{"compound": "ligand substitution [Ni(H3SiO4)(H2O)5]⁺ + H3SiO4⁻ → [Ni(H3SiO4)2(H2O)4] + H2O in aqueous solution", "system": "ligand, in any protonation state: silicate", "method": "ωB97M-V/SMD//B3LYP-D4 with 12 explicit outer waters", "remark": "this method missed its lab check; the method's mean absolute error on like measurements is 1.8 log units", "log stability constant (log₁₀ K) at 25 °C": 0.6, "standard reaction Gibbs energy at 25 °C [kJ mol⁻¹]": -3.5}
{"compound": "aqueous equilibrium [InF2(H2O)4]⁺ + F⁻ ⇌ [InF3(H2O)4]", "method": "ωB97M-V/SMD//B3LYP-D4 with no outer waters", "remark": "this method missed its lab check; the method's mean absolute error on like measurements is 8.1 log units; a structure keeps a stray imaginary mode", "log stability constant (log₁₀ K) at 25 °C": 13.4, "standard reaction Gibbs energy at 25 °C [kJ mol⁻¹]": -76.5}
{"compound": "displacement of one H2O from [Ni(H2O)6]²⁺(aq) by C4H4O5²⁻(aq) to form [Ni(C4H4O5)(H2O)5](aq)", "system": "ligand, in any protonation state: L-malate", "method": "r²SCAN-D4/SMD//B3LYP-D4 with no outer waters", "remark": "the same calculation in ωB97M-V/SMD missed its lab check; the method's mean absolute error on like measurements is 8.8 log units", "log stability constant (log₁₀ K) at 25 °C": 13.7}
{"compound": "reaction [Zn(H2O)6]²⁺ + C6H5N3 ⇌ [Zn(C6H5N3)(H2O)5]²⁺ + H2O in aqueous solution", "system": "ligand, in any protonation state: benzotriazole", "method": "ωB97M-V/SMD//B3LYP-D4 with no outer waters", "remark": "this method missed its lab check; the method's mean absolute error on like measurements is 8.1 log units", "log stability constant (log₁₀ K) at 25 °C": -0.4, "standard reaction Gibbs energy at 25 °C [kJ mol⁻¹]": 2.2}
{"compound": "reaction [Cu(H2O)6]²⁺ + C4H5NO4²⁻ ⇌ [Cu(C4H5NO4)(H2O)3] + 3 H2O in aqueous solution", "system": "ligand, in any protonation state: iminodiacetate", "method": "ωB97M-V/SMD//B3LYP-D4 with no outer waters", "remark": "this method missed its lab check; the method's mean absolute error on like measurements is 8.1 log units", "log stability constant (log₁₀ K) at 25 °C": 26.7, "standard reaction Gibbs energy at 25 °C [kJ mol⁻¹]": -152.4}
{"compound": "the aqueous equilibrium [Al(H2O)6]³⁺ + CH3O3S⁻ ⇌ [Al(CH3O3S)(H2O)5]²⁺ + H2O", "system": "ligand, in any protonation state: methanesulfonate", "method": "ωB97M-V/C-PCM//B3LYP-D4 with no outer waters", "remark": "the same calculation in ωB97M-V/SMD missed its lab check", "log stability constant (log₁₀ K) at 25 °C": 10.9}
{"compound": "reaction of [Hg(H2O)6]²⁺ with C5H7O2⁻ in water to give [Hg(C5H7O2)(H2O)]⁺ and 5 H2O", "system": "ligand, in any protonation state: acetylacetonate", "method": "LC-ωPBE-D3(BJ)/SMD//B3LYP-D4 with no outer waters", "remark": "the same calculation in ωB97M-V/SMD missed its lab check; the method's mean absolute error on like measurements is 8.8 log units", "log stability constant (log₁₀ K) at 25 °C": 24.7}
{"compound": "reaction [Zn(H2O)6]²⁺ + NH3 ⇌ [Zn(NH3)(H2O)5]²⁺ + H2O in aqueous solution", "method": "LC-ωPBE-D3(BJ)/SMD//B3LYP-D4 with no outer waters", "remark": "the same calculation in ωB97M-V/SMD missed its lab check; the method's mean absolute error on like measurements is 8.8 log units", "log stability constant (log₁₀ K) at 25 °C": 6.2}
{"compound": "the aqueous equilibrium [PbF3]⁻ + F⁻ ⇌ [PbF4]²⁻", "method": "PBE0-D3(BJ)/SMD//B3LYP-D4 with no outer waters", "remark": "the same calculation in ωB97M-V/SMD missed its lab check; the method's mean absolute error on like measurements is 8.8 log units", "log stability constant (log₁₀ K) at 25 °C": 0.5}
{"compound": "reaction [Hg(H2O)6]²⁺ + C2H3N3 ⇌ [Hg(C2H3N3)(H2O)5]²⁺ + H2O in aqueous solution", "system": "ligand, in any protonation state: 1,2,4-triazole", "method": "ωB97M-V/SMD//B3LYP-D4 with no outer waters", "remark": "this method missed its lab check; the method's mean absolute error on like measurements is 8.1 log units", "log stability constant (log₁₀ K) at 25 °C": 3.1, "standard reaction Gibbs energy at 25 °C [kJ mol⁻¹]": -17.9}
{"compound": "reaction of [Al(H2O)6]³⁺ with NO2⁻ in water to give [Al(NO2)(H2O)5]²⁺ and H2O", "system": "ligand, in any protonation state: nitrite", "method": "ωB97M-V/SMD//B3LYP-D4 with 12 explicit outer waters plus a DLPNO-CCSD(T) correction found without them", "remark": "the same calculation in ωB97M-V/SMD missed its lab check; the method's mean absolute error on like measurements is 2.3 log units", "log stability constant (log₁₀ K) at 25 °C": 2.5}
{"compound": "reaction of [Fe(H2O)6]³⁺ with CH3S⁻ in water to give [Fe(CH3S)(H2O)5]²⁺ and H2O", "system": "ligand, in any protonation state: methanethiolate", "method": "PBE0-D3(BJ)/SMD//B3LYP-D4 with no outer waters", "remark": "the same calculation in ωB97M-V/SMD missed its lab check; the method's mean absolute error on like measurements is 8.8 log units; a ligand is largely a radical, so the oxidation state is only formal", "log stability constant (log₁₀ K) at 25 °C": 31.3}
{"compound": "the aqueous equilibrium [Ga(H2O)6]³⁺ + C4H5NO4²⁻ ⇌ [Ga(C4H5NO4)(H2O)3]⁺ + 3 H2O", "system": "ligand, in any protonation state: iminodiacetate", "method": "ωB97M-V/SMD//B3LYP-D4 with no outer waters", "remark": "this method missed its lab check; the method's mean absolute error on like measurements is 8.1 log units", "log stability constant (log₁₀ K) at 25 °C": 34.1, "standard reaction Gibbs energy at 25 °C [kJ mol⁻¹]": -194.5}
{"compound": "the aqueous equilibrium [In(C6H4O2)(H2O)4]⁺ + C6H4O2²⁻ ⇌ [In(C6H4O2)2(H2O)2]⁻ + 2 H2O", "system": "ligand, in any protonation state: catecholate", "method": "ωB97M-V/SMD//B3LYP-D4 with 12 explicit outer waters", "remark": "this method missed its lab check; the method's mean absolute error on like measurements is 1.8 log units", "log stability constant (log₁₀ K) at 25 °C": 15.0, "standard reaction Gibbs energy at 25 °C [kJ mol⁻¹]": -85.7}
{"compound": "complex formation in water (C5HF6O2⁻ + [In(H2O)6]³⁺ ⇌ [In(C5HF6O2)(H2O)4]²⁺ + 2 H2O)", "system": "ligand, in any protonation state: hexafluoroacetylacetonate", "method": "LC-ωPBE-D3(BJ)/SMD//B3LYP-D4 with no outer waters", "remark": "the same calculation in ωB97M-V/SMD missed its lab check; the method's mean absolute error on like measurements is 8.8 log units", "log stability constant (log₁₀ K) at 25 °C": 8.2}
{"compound": "formation of [CeCl2(H2O)6]²⁺ from [CeCl(H2O)7]³⁺ and Cl⁻ in aqueous solution with release of H2O", "method": "PBE0-D3(BJ)/SMD//B3LYP-D4 with 12 explicit outer waters", "remark": "the same calculation in ωB97M-V/SMD missed its lab check; the method's mean absolute error on like measurements is 2.2 log units", "log stability constant (log₁₀ K) at 25 °C": -0.5}